| compound | case | functional | remark | ⁶⁷Zn quadrupole coupling constant (C_Q) [MHz] | electric field gradient asymmetry parameter |
|---|---|---|---|---|---|
| amorphous InGaZnO4 (cooled at 3 K/ps) | Zn atom (bonded to 4 O at 1.89 to 2.06 Å) (the lower in coupling of 2 such), defect-free, quenched sample 4 | DFT (r2SCAN) | such values missed their lab check; a learned potential made the glass | -21.5 | 0.65 |